DFT results

With r2SCAN, we obtain for BaBiSeS (R3m) an average DOS within approximately ±0.2 eV of the Fermi level of 0.454 states/eV per atom and a mean magnitude of the group velocity on the Fermi surface of 4.053 10⁵ m/s.
Calculations on HfPb2 (Cmcm) with LDA (remark: doubtful) yield an average DOS within approximately ±0.2 eV of the Fermi level of 0.412 states/eV per atom.
Calculations on a sheet of Zr3S4Se2 with r2SCAN (remark: doubtful) yield a conduction-band effective mass of 0.43 m0.
With HSE06, we obtain for BaHfS4 (C2/c) an avg. NN distance at the Hf site (6 neighbors) of 2.548 Å.
Calculations on Mn3AlB4 (Pmmm) (under biaxial strain of +2% in the (001) plane) with SevenNet-l3i5 (machine-learned potential) (remark: doubtful: it relaxed to a cell whose proportions differ from the given one's by over 8%) yield a volume of 8.8 Å³/atom.
With r2SCAN, we obtain for BaSrH2Br4 (Pm) a unit-cell edge length a of 5.991 Å, a cell parameter along the b axis of 4.859 Å, a c of 8.244 Å, a density ρ of 3.985 g/cm3 and a ⟨dNN⟩ of 2.485 Å.
With r²SCAN+rVV10, we obtain for C6H12O6Re2S2 (P-1) (remark: doubtful) a harmonic mean of the directional hole effective masses of 4.263 m0.
With LDA, we obtain for CuF2 (P42/mnm) (remark: not the ground state) a magnetization M of 0.00 μB per atom.